At the DFT (PBEsol) level, the band of the O-H stretch of hydrogen-bonded OH bonded to two Hf (one mode per cell) at the reacting site before the step N-H* + SiMe3(NMe2) → N-SiMe3* + HNMe2 on aminated monoclinic HfO2(001) with 3.8 bridging NH2 and 3.8 bridging OH per square nanometre (slab model with a cell area of 1.1 nm²) (remark: such values missed their lab check in r2SCAN+rVV10) shows a harmonic frequency ω of 2805 cm^-1. According to r2SCAN+rVV10, the band of the symmetric Ru-Al stretch of Al bonded to two C and three Ru (mixed with the motion of the slab's own bonds; one mode per cell) at the reacting site after the step AlMe3 → AlMe2* + Me* on uncovered (0001) face of ruthenium (slab model with a cell area of 1.0 nm²) (remark: such values missed their lab check in r2SCAN+rVV10; the product may have lower forms) has a harmonic frequency ω of 301 cm^-1 and a ν̃_harm with H replaced by ²H of 284 cm^-1.